According to ωB97M-V//ωB97X-D3(BJ), the gas-phase dissociative electron attachment e⁻ + SiF2(OEt) → SiF(OEt)⁻ + F (remark: not checked against measurements) has a thermochemical threshold Eth(0 K) of 4.41 eV. According to ωB97M-V//ωB97X-D3(BJ), the gas-phase dissociation B(NMe2)⁺ → B + NMe2⁺ (remark: not checked against measurements; a ground state's spin is unsure; the ion is taken intact, though it has a lower isomer) has a 0 K dissociation energy of 5.64 eV. According to scalar-relativistic ωB97M-V, a neutral Mg atom interacting with a neutral Re atom in vacuum (lowest-energy state found, with respect to the isolated atoms) (remark: not checked against measurements; lacks spin-orbit coupling, which matters here) has an interaction energy at a separation of 1.5 Å of 15.30 eV, an interaction energy at a separation of 1.6 Å of 10.75 eV, an interaction energy at a separation of 1.8 Å of 5.582 eV, an interaction energy at a separation of 2 Å of 3.089 eV, an interaction energy at a separation of 2.2 Å of 1.629 eV and an interaction energy at a separation of 2.4 Å of 0.830 eV. At the PBEsol ΔSCF on r²SCAN+rVV10 geometries level, a C atom (in C6H15O3Si; bonded to 2 H, O and C; one of 3 alike) of reacted Si(OEt)4 (split into C6H15O3Si (on O) and C2H5O (on Si)) on dehydrated a-SiO2 (strained, exposed Si sites, 1.4 free OH nm⁻²) (surface coverage 0.69 nm⁻²) (remark: not checked against measurements; one small patch, and a learned potential made the glass; the surface is metastable, as it has a lower form; other products may be lower) shows a core-level C 1s binding-energy shift (relative to C bonded to 2 H, O and C in gaseous Si(OEt)4) of 0.29 eV. At the HSE06 on r²SCAN geometries level, a Ga atom (bonded to 4 O; 3.28 Å from the defect) at interstitial H (charge +1; as a hydroxyl; nearest metals Zn at 2.3 Å, Ga at 2.4 Å, In at 2.5 Å, In at 2.8 Å and Zn at 3.0 Å) in amorphous InGaZnO4 (cooled at 3 K/ps) (remark: such values missed their lab check; a learned potential made the glass; includes a lasting rearrangement of the glass) shows a quadrupole interaction constant C_Q of the ⁷¹Ga nucleus of -14.6 MHz. At the LDA level, Mg-substituted m-phase Hf0.5Zr0.5O2 (P21/c) with a Mg cation fraction of 3.12% and a compensating O-vacancy fraction of 1.56% (in-plane lattice fixed to the polar phase's (111) plane at -1% biaxial strain, most stable orientation of this phase, one Zr16Hf15MgO63 special quasirandom structure) (remark: not checked against measurements; the monoclinic phase is strongly distorted) shows an energy relative to the polar orthorhombic Pca2_1 film of 40.2 meV per formula unit. According to r²SCAN, a defect pair of F replacing O and an In vacancy in bixbyite diindium trioxide in Ia-3, No. 206 (q = -2, In site (6 × O, 2.18 Å)) (remark: such values missed their lab check) has an O 1s core-electron binding energy shift ΔCEBE referenced to defect-free bulk (initial-state model, mean of 2 atoms at a distance of 2.5 Å from the defect centre) of -1.40 eV, an O 1s core-electron binding energy shift ΔCEBE referenced to defect-free bulk (initial-state model, mean of 2 atoms at a distance of 2.9 Å from the defect centre) of -1.58 eV, an O 1s binding energy shift relative to defect-free bulk in the initial-state approximation (single atom 3.2 Å from the defect centre) of -0.44 eV, an O 1s binding energy shift relative to defect-free bulk in the initial-state approximation (single atom 3.3 Å from the defect centre) of -0.45 eV, an initial-state ΔEB(O 1s), defective minus perfect crystal, for a single atom 3.5 Å from the defect centre (lower signed value of 2 site types there) of -0.75 eV and an O 1s BE(defective) − BE(pristine), initial state only, single atom, higher-valued of 2 kinds of site at 3.5 Å from the defect centre of -0.27 eV. At the RPBE//rev-vdW-DF2 level, the reaction NbCp(CO)* → Nb(Cp)* + CO* on Si-terminated NbSi2(10-12) (remark: the surface itself rearranges; no saddle, as the path falls straight to the products; the top lies below the separated reactants or products) shows an E_max(proposed path) − E(adsorbed reactant) of -0.20 eV. At the rev-vdW-DF2 level, the reaction SiCl2SiCl3* → SiCl3* + SiCl2* on Si-terminated C54-TiSi2(111) precovered with 8.8 Si per nm² (1.36 nm² cell) (remark: this method missed its lab check on clean surfaces' barriers; the barrier may be too high, as the path starts above the reactants' lowest state) shows a barrier height from the adsorbed reactant to the transition state of 1.01 eV, a reverse activation barrier from the separately adsorbed products of 1.27 eV and a change in transition-state energy from the clean surface, with both energies relative to the gas of 0.71 eV. According to r²SCAN+rVV10, an M-phase (P21/c) HfO2 (100) film with 12 layers of metal ions and vacuum on both sides (bare surfaces) (remark: not checked against measurements) has a cation interlayer distance d_1,2, counted from the surface and averaged over the two sides of the slab of 2.189 Å, a cation interlayer distance d_2,3, counted from the surface and averaged over the two sides of the slab of 2.786 Å, a cation interlayer distance d_3,4, counted from the surface and averaged over the two sides of the slab of 2.237 Å, a cation interlayer distance d_4,5, counted from the surface and averaged over the two sides of the slab of 2.782 Å, a cation interlayer distance d_5,6, counted from the surface and averaged over the two sides of the slab of 2.239 Å and a cation interlayer distance d_6,7, counted from the surface and averaged over the two sides of the slab of 2.781 Å. According to r²SCAN-D4/SMD//B3LYP-D4 with 12 explicit outer waters, the reaction [Cr(NH3)2(H2O)4]³⁺ ⇌ [Cr(NH3)2(OH)(H2O)3]²⁺ + H⁺ in aqueous solution (remark: the same calculation in ωB97M-V/SMD missed its lab check; the method's mean absolute error on like measurements is 2.6 log units) has an acid ionization constant (pK_a) at 25 °C of 2.3. According to r²SCAN+rVV10, unsupported single-layer h-BN containing one B monovacancy (V_B) with a single Cl atom on it (remark: barely checked against measurements) has an adsorption energy at the most favorable site (isolated-atom reference, positive if exothermic) of 2.40 eV, an energy relative to ½ Cl2 (at its deepest site) of -1.11 eV and an energy relative to an adatom on the pristine sheet (at its deepest site) of -1.76 eV. According to scalar-relativistic r²SCAN, a neutral Sc atom interacting with a neutral Sr atom in vacuum (lowest-lying electronic state obtained) has an excitation energy from the lowest to the next electron configuration found at 2.2 Å of 0.09 eV, an excitation energy from the lowest to the next electron configuration found at 2.4 Å of 0.15 eV, an excitation energy from the lowest to the next electron configuration found at 2.6 Å of 0.28 eV, an excitation energy from the lowest to the next electron configuration found at 2.8 Å of 0.47 eV and an excitation energy from the lowest to the next electron configuration found at 3 Å of 0.36 eV. According to B3LYP-D4/C-PCM with no outer waters, [Ru(C2H4NO2)(H2O)4]⁺ in aqueous solution (octahedral, singlet, ligand bound by 1 amine N and 1 carboxyl O; ligand, in any protonation state: glycinate) has a highest harmonic vibrational frequency of 3814 cm^-1. According to r²SCAN+rVV10//rev-vdW-DF2, AlH(CH3) adsorbed on Al-terminated θ-CuAl2(001) precovered with 15.7 Al per nm² (in-plane cell area 1.46 nm²) (remark: the same calculation in rev-vdW-DF2 missed its lab check on clean surfaces) has a formation energy with respect to solid Al and gas-phase CH4 of 0.10 eV and an adsorption energy penalty vs. the clean surface (positive = weaker binding) of 0.06 eV. According to CCSD(T)//ωB97X-D3(BJ), the gas-phase ion-pair formation e⁻ + AsMe3 → AsMe2⁺ + CH3⁻ + e⁻ (remark: not checked against measurements) has a thermochemical threshold Eth(0 K) of 10.55 eV. According to PBEsol, substitutional Sb on the W site at the 1/2⟨111⟩ 71° mixed dislocation in wolfram in Im-3m, No. 229 (Burgers vector b = 1/2⟨111⟩, ξ = ⟨111⟩, glide on (110), linear defect density of 1 per 8.2 Å) has a nearest-neighbor distance of Sb at the dislocation core of 2.73 Å, a net charge of Sb at the dislocation core from Löwdin population analysis of 0.05 e, a distance of the lowest-energy site from the dislocation core centre of 2.3 Å and a ΔV/V (Voronoi) of its most favorable site in the clean core of 13.0 %. According to r²SCAN+rVV10, one K atom on free-standing monolayer 1H-WS2 with a vacancy of one W and three of its S neighbours (cut from the upper face) (at the transition state for passing through) has a deformation energy, E_def, of the 2D sheet of 2.32 eV. At the one-shot HSE06 on r²SCAN+rVV10 orbitals and geometries level, an isolated slab of 8 cation layers cleaved from bulk α-Al2O3 (corundum, R-3c) along the (01-12) plane (4.8 × 4.8 × 13.0 Å cell setting, surface peroxide formed by adding 1 O per face per 24 Å² cell) (remark: not checked against measurements; the k-mesh can miss a band edge) shows a mean ionization potential (IP) of the top and bottom surfaces of 8.31 eV, an electron affinity referenced to the mean vacuum level of the two surfaces of 2.25 eV and a computed band-gap energy (counting any surface states) of 6.06 eV. According to optB88-vdW//rev-vdW-DF2, an adlayer of Cp on Ni-terminated δ-Ni2Si(100) (axes b < a < c) (1.57 nm² cell) (remark: not checked against measurements) has an integral formation energy per adsorbate at 0.6 nm⁻², CH4(g)/H2(g) references of 4.53 eV, an integral formation energy per adsorbate at 1.3 nm⁻², CH4(g)/H2(g) references of 4.57 eV, an integral formation energy per adsorbate at 1.9 nm⁻², CH4(g)/H2(g) references of 4.60 eV, an integral formation energy per adsorbate at 2.5 nm⁻², CH4(g)/H2(g) references of 4.82 eV, an integral formation energy per adsorbate at 3.2 nm⁻², CH4(g)/H2(g) references of 5.02 eV and an integral formation energy per adsorbate at 3.8 nm⁻², CH4(g)/H2(g) references of 5.28 eV. At the RPBE//rev-vdW-DF2 level, the reaction CH2OH* → HCHO* + H* on Rh(211) (remark: not checked against measurements) shows a reaction energy for separately adsorbed reactants and products of -0.24 eV. At the r²SCAN+rVV10 level, polar Pca2₁ ZrO2 containing Ba on 9.38% of cation sites together with compensating O-site vacancies on 4.69% of O sites (zero stress, single Zr29Ba3O61 SQS, single domain, axis 1 ∥ long axis, axis 3 ∥ P (fluorite reference)) (remark: the polar phase is strongly distorted) shows a frozen-ion piezoelectric constant e33 of 0.36 C m⁻², an internal-strain term of e33 of -1.39 C m⁻² and a clamped-ion component C33 of the elastic tensor of 397 GPa. At the PBEsol at r²SCAN's lattice level, a defect pair of P replacing Si and P replacing Si in β-trisilicon tetranitride in P6_3/m, No. 176 (charge -2, C1 symmetry, local vibrational mode: the 2nd highest of 4 found about its light atoms, mostly of atoms other than the defect's P, in a phonon gap) (remark: its lab check passed, but had no case like this; further local modes may be missing) shows a harmonic frequency of 817 cm^-1. According to HSE06, Al replacing La in hexagonal lanthanum sesquioxide (charge -1, spin 1/2, about Cs symmetry, nucleus: La with 7 O at 2.37 to 2.83 Å, 3.9 Å from the atom with the most spin) (remark: the cell is far too small for this state) has a ∫(ρ↑ − ρ↓) dV over the atom's Voronoi cell of 0.053 electrons, a net p-electron spin within the atom's projector augmented-wave sphere of 0.002 electrons, an atomic d spin population ρd (PAW sphere) of 0.021 electrons and a Nf↑ − Nf↓ in the atom's PAW sphere of 0.007 electrons. According to rev-vdW-DF2, CH adlayer on the Ir(211) surface (in-plane cell area 1.09 nm²) has an integral formation energy per adsorbate at 12.8 nm⁻², CH4(g)/H2(g) references of 1.02 eV, an integral formation energy per adsorbate at 14.6 nm⁻², CH4(g)/H2(g) references of 1.23 eV and an integral formation energy per adsorbate at 16.4 nm⁻², CH4(g)/H2(g) references of 1.39 eV. According to r²SCAN+SOC, L12 Mg3In (remark: not checked against measurements) has a ballistic-limit conductance per cross-sectional area, current crossing the (001) plane of 0.751 ×10¹⁵ S/m², a ballistic-limit conductance per cross-sectional area, current crossing the (110) plane of 0.768 ×10¹⁵ S/m², a ballistic-limit conductance per cross-sectional area, current crossing the (111) plane of 0.762 ×10¹⁵ S/m² and a mean ballistic G/A, averaged over all planes of 0.763 ×10¹⁵ S/m². According to r²SCAN, an O atom (of a hydroxyl; neighbours Zn at 2.06 Å (which has 4 O), In at 2.23 Å (5 O), In at 2.42 Å (6 O); H at 0.978 Å; 0.98 Å from the defect) at interstitial H (charge +1; as a hydroxyl; nearest metals Zn at 2.5 Å, In at 2.7 Å, In at 2.8 Å, In at 3.2 Å and In at 3.2 Å) in amorphous oxide with a metal composition of In:Ga:Zn = 2:1:1 (remark: not checked against measurements; a learned potential made the glass; without the cell's charged background, about 0.2 eV higher per unit of positive charge; with the core hole its sign may differ) has an O 1s binding energy shift without final-state effects, relative to the O average in the defect-free film of 0.97 eV and an O 1s binding energy shift without final-state effects, relative to the same atom in the absence of the defect of 1.10 eV. According to HSE06-D3(BJ)//r²SCAN+rVV10, the reaction [C5H7O2]* + Hf(NMe2)4 → NMe2* + [C5H7O2]Hf(NMe2)3* (Hf(NMe2)4 = tetrakis(dimethylamido)hafnium) at a full inhibitor layer of acetylacetone (enol) (bound by Hacac + OH* → C5H7O2* + H2O; 2.8 per nm²) on wurtzite CoO(0001) with 5.7 bridging OH per nm² (a model of cobalt's native oxide) (1.40 nm² cell) (remark: not checked against measurements; a higher saddle may lie on the way; an unconfirmed saddle; other bonds change too) has a saddle-point energy relative to the isolated reactants of 2.68 eV and an activation barrier relative to the adsorbed state of 3.39 eV. According to r²SCAN, an O atom (bonded to 2 In and 2 Zn; 3.45 Å from the defect) at interstitial H (charge +1; as a hydroxyl; nearest metals In at 2.6 Å, Zn at 2.7 Å, In at 2.7 Å, In at 2.7 Å and In at 2.8 Å) in amorphous In-Ga-Zn oxide (In:Ga:Zn = 2:1:2) (remark: such values missed their lab check; a learned potential made the glass) has a ¹⁷O quadrupole coupling constant (C_Q) of -1.64 MHz and an asymmetry ηQ of the quadrupole coupling tensor of 0.84. According to LAK on r²SCAN geometries, an O atom (bonded to 1 Ga and 3 Zn; 2.85 Å from the defect) at an O vacancy (charge 0; the missing O was bonded to 1 In, 2 Ga and 1 Zn; nearest metals Ga at 1.7 Å, Ga at 1.7 Å, Zn at 1.8 Å, In at 2.7 Å and Ga at 3.2 Å) in amorphous oxide with a metal composition of In:Ga:Zn = 1:3:6 (remark: such values missed their lab check; a learned potential made the glass) has a ¹⁷O quadrupole coupling constant (C_Q) of -2.67 MHz. According to r²SCAN on HSE06 geometries, a defect pair of Al replacing Ti and an O vacancy in rutile titanium(IV) oxide in P4_2/mnm, No. 136 (charge 0, spin 1/2, about C1 symmetry, nucleus: Ti with 6 O at 1.91 to 2.01 Å, 3.54 Å from the atom with the most spin) (remark: not checked against measurements) has a ⁴⁷Ti quadrupolar coupling constant of 14.1 MHz. According to rev-vdW-DF2, HfHN* dissociation to HfH* and N* on HfN(100) with mixed Hf/N termination (remark: the saddle has no imaginary mode on a rigid slab; the program warned about an electronic state) has a Hf-N separation at the saddle point for the dissociating bond of 3.16 Å, a Q_ads^TS (Bader, net) of -1.24 e and a ZPE correction to Ea,fwd of -0.01 eV.